Calculated properties

PBEsol predicts that ordered Cd₀.₅Zn₀.₅O [#160] has an average volume per atom of 14 Å^3/atom.

PBE+D3(BJ) predicts that the (100) surface of CrB-type SrSi [Cmcm] (7.2 Å film) has a workfunction of 3.4 eV.

BLYP gives the (11-20) surface of PtCu2 [P-3m1] (6.7 Å film) an average DOS within approximately ±0.2 eV of the Fermi level of 0.609 states/eV per atom.

PBE+D3(BJ) gives Cd₂AsCl [#160] (remark: doubtful: it includes the strain energy of another functional's geometry) a formation energy of -0.4 eV per atom.

PET-OMat-S (machine-learned potential) gives the PtSeTe(112̄0) surface [#156] (7.9-Å-thick slab) a surface energy of 0.8 J/m².

PBEsol predicts that YInN₂ [#123] has a lattice parameter a of 3.372 Å, a c of 4.770 Å, a density ρ of 7.093 g/cm3, a mean nearest-neighbour (NN) spacing of 2.385 Å and a shortest interatomic distance of 2.385 Å.

SevenNet-l3i5 (machine-learned potential) predicts that B on the Si site in zinc-blende carborundum (substitution level 1/27) has a substitutional energy of 1.5 eV.

r²SCAN predicts that MnPdGe [P-62m] has a formation energy of -0.4 eV per atom.

HSE06@PBE gives a 2D sheet of ordered Hf₀.₅Zr₀.₅S₂ [#10] (3-layer stack) an electron affinity χ of 5.0 eV.

PBEsol predicts that Li3AlGa2O6 [C2/m] has a static ε_r of 14.

PBE gives Li2BaSrF6 [P4/mmm] (remark: doubtful: it includes the strain energy of another functional's geometry) a formation energy of -3.4 eV per atom.

PBEsol gives the (100) surface of RhCuAl4 [I422] (9.0 Å film) an average DOS within approximately ±0.2 eV of the Fermi level of 0.392 states/eV per atom.

PBE0@PBE gives ZnCd₅S₆ [#157] a theoretical VBM–CBM gap of 3.0 eV.

vdW-DF2 predicts that a neutral O interstitial in VIr3 [Pm-3m] (32-atom cell) has an average DOS within approximately ±0.4 eV of the Fermi level of 0.674 states/eV per atom.

PBE+D3(BJ) gives As on the Bi site in Bi₂Pd [#139] (-1.2% biaxial strain in the (001) plane, 1/18 doping) an average DOS within approximately ±0.4 eV of the Fermi level of 0.390 states/eV per atom.

PBE predicts that the W₃Ge₂Si₄(010) surface [#42] (6.9-Å-thick slab) has a workfunction of 4.3 eV.

HSE06@PBE gives the AgInGe₂O₆(112̄0) surface [#148] (7.8-Å-thick slab) a theoretical lowest direct bandgap of 2.598 eV.

PET-OMAD-S+D3(BJ) (machine-learned potential) predicts that ordered Si₀.₅Ge₂.₅N₄ [#82] has an average volume per atom of 11 Å^3/atom.

r2SCAN+SOC predicts that the TiZnTe₄(100) surface [#10] (17.7-Å-thick slab) (remark: doubtful: it includes the strain energy of another functional's geometry) has a surface energy of 0.0 J/m².

MACE-MPA-0 (machine-learned potential) predicts that ordered Si₀.₃₇₅Ge₀.₆₂₅ [#215] has a formation energy of 0.0 eV per atom.

PBEsol gives ordered CoSi₀.₅Ge₀.₅ [#123] a density ρ of 8.092 g/cm3, a mean nearest-neighbour (NN) spacing of 2.442 Å, an average nearest-neighbor distance around Si (CN = 8) of 2.442 Å and an average nearest-neighbor distance around Ge (CN = 8) of 2.442 Å.

PBE+D3(BJ) gives a 2D sheet of hafnium(IV) telluride (HfTe₂) [#186] (3-layer stack) an average DOS within approximately ±0.2 eV of the Fermi level of 0.288 states/eV per atom.

PBEsol gives Ba substituting for La in LaYScAlO6 [R3] (1 in 4) (remark: doubtful: it includes the strain energy of another functional's geometry) a substitutional energy of 3.9 eV.

PBEsol gives the (110) surface of B2 FeCo [Pm-3m] (9.9 Å film) a mean nearest-neighbour (NN) spacing of 2.396 Å, an extent of the slab's atomic coordinates along the surface normal of 8.008 Å and a shortest interatomic distance of 2.337 Å.